Computed values

[HSE06] TiHf2NbO8 [P1, No. 1], neutral vacant oxygen site (VO) (site 3 of 4), 36-atom supercell, referenced to the pure elements (remark: doubtful: it includes the strain energy of another functional's geometry): E_f = 5.93 eV
[HSE06] Ta3TiV2C6 [P3m1, No. 156], neutral vacant tantalum site (Va_{Ta}) (site 3 of 3), 48-atom supercell, referenced to the pure elements (remark: doubtful: it includes the strain energy of another functional's geometry): E_f = 4.33 eV